Q: What does optB88-vdW//r2SCAN+rVV10 give for RuO4 adsorbed on a full inhibitor layer of thiophene (bound by thiophene → C4H3S* + ½ H2; 3.9 per nm²), less one molecule per cell, on bare TiN(100) slab (cell footprint 1.78 nm²) (remark: not checked against measurements; its electronic state is in doubt)?
A: The adsorption energy of the intact molecule, negative when bound is -4.39 eV.

Task: estimate the HSE06-D3(BJ)//r2SCAN+rVV10 result for H2O adsorbed on a full inhibitor layer of butylphosphonic acid (bound by BuPO3H2 + OH* → PC4H10O3* + H2O; 5.4 per nm²) on amorphous Al2O3 with 7.2 OH per 100 Å² of surface (cell footprint 1.11 nm²) (remark: r2SCAN+rVV10 missed its lab check on layers' densities and losses; one patch of a glass that a learned potential made; the reference surface relaxed to a lower form; the slab has a lower form).
Answer: adsorption energy of the intact molecule, negative when bound -0.41 eV